* Be(NO3)2·4H2O (I-42d): r2SCAN+rVV10 in-plane (ab) hole effective mass 8.6 m_0, effective mass of holes in the c direction 41 m_0
* monoclinic CsUO₃Br (No. 11): r2SCAN+rVV10 hole eff. mass (b direction) 2.7 m_0, hole effective mass at 9° from [101̄] 21 m_0, [101] hole mass 33 m_0
* monoclinic Gd₂Si₂O₇ (No. 12): DFT (r2SCAN) hole effective mass at 35° from the c axis 2.3 m_0, hole eff. mass (b direction) 3.7 m_0, hole effective mass at 35° from the normal to the bc plane 4.2 m_0
* orthorhombic SrAg₂SnSe₄ (No. 23): r2SCAN+rVV10 hole eff. mass (b direction) 0.25 m_0, effective mass of holes in the a direction 0.29 m_0, effective mass of holes in the c direction 0.87 m_0
* triclinic YPSe₂S₂ (No. 2): r2SCAN+rVV10 hole effective mass at 7° from the b axis 0.55 m_0, hole effective mass at 6° from [101̄] 1.7 m_0, hole effective mass at 9° from [101] 12 m_0
* monoclinic Sr₂(CN₂)ICl (No. 8): DFT (r2SCAN) m_h at 7° to [100] 1.4 m_0, hole eff. mass (b direction) 5.5 m_0, hole effective mass m_h* at 7° from the (001) normal 9.8 m_0
* orthorhombic Mg₃(OH)₂F₄ (No. 58): DFT (r2SCAN) hole eff. mass (b direction) 3.7 m_0, effective mass of holes in the a direction 7.9 m_0
* triclinic Ni₃(PO₄)₂ (No. 2): r2SCAN+U hole effective mass m_h* at 16° from the (001) normal 2.5 m_0, hole effective mass at 15° from the b axis 4.6 m_0, hole effective mass at 18° from the normal to the bc plane 9.1 m_0
* CaMn5Br12 (C2/m): r2SCAN+U+rVV10 effective mass of holes in the a direction 1.8 m_0, hole eff. mass (b direction) 1.8 m_0
* Ni2ScSbO6 (R3): r2SCAN+U in-plane (ab) hole effective mass 7.4 m_0, effective mass of holes in the c direction 4.5 m_0
* RbLiTeS3 (Cmcm): r2SCAN+rVV10 effective mass of holes in the c direction 0.11 m_0, effective mass of holes in the a direction 0.40 m_0, hole eff. mass (b direction) 1.1 m_0
* La2GdAuO6 (P-1): DFT (r2SCAN) hole effective mass at 7° from [11̄0] 1.6 m_0, hole effective mass at 11° from the c axis 1.8 m_0, hole effective mass at 22° from [110] 2.7 m_0
* rhombohedral DyH₂I (No. 166): r2SCAN+rVV10 in-plane (ab) hole effective mass 0.30 m_0, effective mass of holes in the c direction 5.4 m_0
* triclinic CsCuAuBr₆ (No. 1): r2SCAN+rVV10 hole effective mass at 6° from [011̄] 3.4 m_0, hole effective mass at 5° from the normal to the bc plane 6.9 m_0, hole effective mass at 21° from [011] 8.6 m_0
* orthorhombic CsVO(PO₄) (No. 19): r2SCAN+U hole eff. mass (b direction) 32 m_0, effective mass of holes in the c direction 47 m_0
* trigonal YBiMoO₆ (No. 163): DFT (r2SCAN) in-plane (ab) hole effective mass 0.50 m_0, effective mass of holes in the c direction 0.72 m_0